Si3N4 in P63/m (β-Si3N4-type structure, in tension along [10-11], other stresses relaxed) was studied in HSE06 on r²SCAN geometries (remark: the same calculation in r2SCAN missed its lab check), where its ideal tensile strength (estimated at r2SCAN's peak strain) equals 66.3 GPa.
GaAs in No. 216 (tensile axis ∥ [211], all other σ_ij = 0) was studied in DFT (r2SCAN) (remark: this method missed its lab check), where its ideal tensile strength (first peak of the true stress) equals 13.4 GPa and its ratio of the ideal strength to the Young's modulus equals 0.111.